Calculated properties

Formula, Case, Functional, Remark, Result
an O vacancy with added H near the interface of amorphous Al2O3 on amorphous InGaZnO4, 2.4 Å into the amorphous InGaZnO4 from interface 1, DFT (r2SCAN), one site in one model; one charge is only metastable; the passivant doesn't stay bonded at the defect; a nearby site is lower; a lower state of another sort isn't counted; includes a wider rearrangement of the stack; its depth differs with its charge; the same calculation in HSE06 missed its lab check, thermodynamic transition level ε(+3/+2) relative to the valence band maximum of amorphous InGaZnO4 3.65 eV
"V_O defect in the interface region of a-SiO2 on a-InGaZnO4, interface model 2", "site with 2 In and 1 Si neighbors in amorphous InGaZnO4, 0.5 Å away from interface 2", DFT (r2SCAN), one site in one model; a metastable level in HSE06; the glass itself may hold the carrier; the same calculation in HSE06 missed its lab check, thermodynamic transition level ε(+1/0) relative to the valence band maximum of amorphous InGaZnO4 1.12 eV
an O vacancy near the interface of amorphous HfO2 on amorphous InGaZnO4, "0.1 Å into the amorphous InGaZnO4 from interface 2, at a site bonded to 2 Hf + 1 In + 1 Zn", hybrid DFT (HSE06), one site in one model; one charge is only metastable; a nearby site is lower; a lower state of another sort isn't counted; a lower structure may be missing; this method missed its lab check, thermodynamic transition level ε(+2/0) relative to the valence band maximum of amorphous InGaZnO4 3.75 eV; conduction band minimum of amorphous InGaZnO4 minus the (+2/0) charge transition level -1.12 eV; thermodynamic transition level ε(+2/0) relative to the valence band maximum of amorphous HfO2 3.22 eV; conduction band minimum of amorphous HfO2 minus the (+2/0) charge transition level 2.34 eV